Calculations on In7Pt2Y [No. 139] with r2SCAN yield a volume-specific absorption cross-section σ_abs/V of a small sphere in H₂O (400–700 nm) of 15 μm²/μm³ and a volume-specific absorption cross-section σ_abs/V of a small sphere in H₂O (700–1350 nm) of 4.7 μm²/μm³.

With r2SCAN, we obtain for Pd4CaSr2As3 [No. 115] a volume-specific absorption cross-section σ_abs/V of a small sphere in H₂O (400–700 nm) of 16 μm²/μm³ and a volume-specific absorption cross-section σ_abs/V of a small sphere in H₂O (700–1350 nm) of 8.7 μm²/μm³.

With r2SCAN, we obtain for SnAl2Y [No. 123] a volume-specific absorption cross-section σ_abs/V of a small sphere in H₂O (400–700 nm) of 12 μm²/μm³ and a volume-specific absorption cross-section σ_abs/V of a small sphere in H₂O (700–1350 nm) of 4.1 μm²/μm³.

With r2SCAN, we obtain for AlAg2 [No. 8] a volume-specific absorption cross-section σ_abs/V of a small sphere in H₂O (400–700 nm) of 15 μm²/μm³ and a volume-specific absorption cross-section σ_abs/V of a small sphere in H₂O (700–1350 nm) of 3.8 μm²/μm³.

With r2SCAN, we obtain for IrZr6C4 [No. 63] a volume-specific absorption cross-section σ_abs/V of a small sphere in H₂O (400–700 nm) of 15 μm²/μm³ and a volume-specific absorption cross-section σ_abs/V of a small sphere in H₂O (700–1350 nm) of 5.6 μm²/μm³.

With r2SCAN, we obtain for D019 Co3Mo [No. 194] a volume-specific absorption cross-section σ_abs/V of a small sphere in H₂O (400–700 nm) of 6.3 μm²/μm³ and a volume-specific absorption cross-section σ_abs/V of a small sphere in H₂O (700–1350 nm) of 2.1 μm²/μm³.

With r2SCAN, we obtain for MoAlP [I4mm] a volume-specific absorption cross-section σ_abs/V of a small sphere in H₂O (400–700 nm) of 4.9 μm²/μm³ and a volume-specific absorption cross-section σ_abs/V of a small sphere in H₂O (700–1350 nm) of 1.1 μm²/μm³.

Calculations on InFeTi2 [No. 123] with r2SCAN yield a volume-specific absorption cross-section σ_abs/V of a small sphere in H₂O (400–700 nm) of 12 μm²/μm³ and a volume-specific absorption cross-section σ_abs/V of a small sphere in H₂O (700–1350 nm) of 4.7 μm²/μm³.

Calculations on ZnCu6 [No. 148] with r2SCAN yield a volume-specific absorption cross-section σ_abs/V of a small sphere in H₂O (400–700 nm) of 29 μm²/μm³ and a volume-specific absorption cross-section σ_abs/V of a small sphere in H₂O (700–1350 nm) of 0.76 μm²/μm³.

Calculations on BeTa2 [No. 140] with r2SCAN yield a volume-specific absorption cross-section σ_abs/V of a small sphere in H₂O (400–700 nm) of 14 μm²/μm³ and a volume-specific absorption cross-section σ_abs/V of a small sphere in H₂O (700–1350 nm) of 4.2 μm²/μm³.

With r2SCAN, we obtain for Zr6SiBi2 [P-62m] a volume-specific absorption cross-section σ_abs/V of a small sphere in H₂O (400–700 nm) of 15 μm²/μm³ and a volume-specific absorption cross-section σ_abs/V of a small sphere in H₂O (700–1350 nm) of 3.6 μm²/μm³.

Calculations on Al8Pd3La3 [No. 71] with r2SCAN yield a volume-specific absorption cross-section σ_abs/V of a small sphere in H₂O (400–700 nm) of 14 μm²/μm³ and a volume-specific absorption cross-section σ_abs/V of a small sphere in H₂O (700–1350 nm) of 3.9 μm²/μm³.